Calculated properties

MgPd₂Ga in Fm3̄m, no. 225, neutral missing Ga atom, 32 atoms/cell by DFT-LDA → density of states within about 0.4 eV of the Fermi level 0.422 states/eV per atom
ScCoP in Pnma, no. 62, neutral H at an interstitial site, 24 atoms/cell by r2SCAN meta-GGA → density of states within about 0.4 eV of the Fermi level 0.614 states/eV per atom
Sc₄PS₄ in I4/m, no. 87, neutral missing Sc atom, 36 atoms/cell by TASK → density of states within about 0.4 eV of the Fermi level 0.157 states/eV per atom
In₆GaN₂As₅ in R3m, no. 160, neutral Ga interstitial, 42 atoms/cell by r2SCAN+D3(BJ) → density of states within about 0.4 eV of the Fermi level 0.097 states/eV per atom
Nb₂V₃Fe in P6₃/mmc, no. 194 by OFR2 → density of states within about 0.4 eV of the Fermi level 1.012 states/eV per atom
Ti4IrAu in P4/mmm by DFT (PBEsol) → density of states within about 0.4 eV of the Fermi level 0.616 states/eV per atom
Ir₅In₃ in Cmmm, no. 65, Zn at the In position (next to 2 In and 10 Ir), x_Zn = 16.7% by r2SCAN meta-GGA → density of states within about 0.4 eV of the Fermi level 0.880 states/eV per atom
V₂MoB₆ in P6/mmm, no. 191 by DFT (PBEsol) → density of states within about 0.4 eV of the Fermi level 0.421 states/eV per atom